Simulation summary

| formula | symmetry | case | functional | wire-grid extinction ratio at 193 nm [dB] | wire-grid transmittance at 193 nm [%] |
|---|---|---|---|---|---|
| Sb4TeS2 | R-3m | - | Meep, on r2SCAN+rVV10 | 10.4 | 25 |
| Ba₂Zn₂Ge₃ | C2/m | - | Meep, on r2SCAN | 9.3 | 25 |
| Sr₃Cu₄ | Cmcm | - | Meep, on r2SCAN | 1.1 | 14 |
| Ba8In2Ga | C2/m | gap: HSE06, wavelength: 193, period: 100, width: 30, height: 150 | Meep, on PBEsol | -2.9 | 10 |